DFT results

At the transition-state theory on rev-vdW-DF2//r2SCAN+rVV10 (no better than guessing on published processes) level, the initial uptake of Mo(C6H6)2 after the inhibitor acetic acid (100 Pa; a layer with a one-molecule gap in each cell wherever it stays) on clean TiN(100) vs. a-Al2O3 with 7.2 OH/nm² (precursor at 10 Pa) (remark: this method missed its lab check on sticking probabilities; first steps on ideal surfaces, not a film's selectivity; one patch of a glass that a learned potential made; the slab has a lower form; this approach missed its lab check on selectivity; uptake on Al2O3 is rough; uptake on TiN(100) is rough) shows a log10 of the uptake rate ratio, TiN(100) versus Al2O3, 150 °C of -10.3, a log10 of the uptake rate ratio, TiN(100) versus Al2O3, 250 °C of -8.3 and a log10 of the uptake rate ratio, TiN(100) versus Al2O3, 350 °C of -7.5.